Simulation summary

InGaZnO$_4$ (amorphous, quench rate = 270 K/ps), In atom (bonded to 5 O at 2.05 to 2.20 Å), sample 1, generated by quenching, no defect introduced
functional: r²SCAN with semicore states
remark: such values missed their lab check, which had only other elements; a learned potential made the glass; the sign means little, as η is near 1
indium-115 quadrupolar coupling C_Q: 200 MHz

gas-phase dissociative ionization e⁻ + ZrCl2(OEt) → ZrCl2⁺ + OEt + 2 e⁻
functional: ωB97M-V//ωB97X-D3(BJ)
remark: not checked against measurements; a structure keeps a stray imaginary mode
thermodynamic energy threshold E$_{thr}$ at 0 K: 12.43 eV

CH$_4$/RhSi(011) (MnP-type, Si-terminated, axes b < a < c)
functional: rev-vdW-DF2
remark: this method missed its lab check
energy of adsorption (negative = exothermic): -0.15 eV

amorphous indium gallium zinc oxide with an atomic ratio of In:Ga:Zn = 1:4:1, O atom (bonded to 1 In and 2 Ga; 3.27 Å from the defect) at an O vacancy (charge +2; the missing O was bonded to 1 In and 2 Ga; nearest metals Ga at 2.4 Å, In at 2.5 Å, Ga at 2.9 Å, Ga at 2.9 Å and Ga at 3.3 Å)
functional: r2SCAN
remark: not checked against measurements; a learned potential made the glass; without the cell's charged background, about 0.2 eV higher per unit of positive charge; with the core hole its sign may differ
O 1s XPS binding energy shift (initial-state approximation) referenced to the mean of all O sites in the defect-free film: 0.25 eV
initial-state O 1s core-level shift (CLS) from the same atom's binding energy in the pristine structure: 0.25 eV

[Ni(C$_2$H$_4$N$_4$)(H$_2$O)$_5$]²⁺ in aqueous solution, octahedral, triplet, ligand bound by 1 ring N, protonated at ring N; ligand, in any protonation state: 3-amino-1,2,4-triazole
functional: ωB97M-V/SMD//B3LYP-D4 with no outer waters
HOMO energy level (E$_{HOMO}$): -9.103 eV
E$_{LUMO}$ (possibly a diffuse state): 0.383 eV
continuum solvation energy: -893.0 kJ mol⁻¹
dipole moment about the center of mass: 14.87 D

bond scission in CNH* to give NH* and C* on a β-Mo$_2$N(001) slab terminated by Mo and N atoms
functional: harmonic transition-state theory on RPBE//rev-vdW-DF2
remark: the program warned about an electronic state; the saddle has no imaginary mode on a rigid slab
log10 of the rate constant of the forward reaction in s⁻¹ at 200 °C: -1.6
log10 of the rate constant of the forward reaction in s⁻¹ at 300 °C: 0.9
log10 of the rate constant of the forward reaction in s⁻¹ at 400 °C: 2.7

copper (Cu) (#225), Mo_Cu at the unstable stacking fault along the 1/6[11-2] slip path on (111)
functional: r2SCAN
remark: not checked against measurements
E$_{seg}$ at the site nearest the fault plane, negative for binding: -0.004 eV
ΔE$_{seg}$ (most favorable site near the fault, negative = segregation favored): -0.007 eV
Δγ per 1% of sites (dilute random solution estimate): 0.4 mJ/m²

surface reaction CHCHCHC* + O* ⟶ CCHCHC* + OH* on the Rh(111) slab
functional: harmonic transition-state theory on rev-vdW-DF2
remark: this method missed its lab check on barriers
log10 k$_{fwd}$ (s⁻¹ per site, unit coverages) at 200 °C: 0.1
log10 k$_{fwd}$ (s⁻¹ per site, unit coverages) at 300 °C: 2.4
log10 k$_{fwd}$ (s⁻¹ per site, unit coverages) at 400 °C: 4.1
log10 of the reverse reaction rate per site in s⁻¹ at unit coverages and 300 °C: 2.4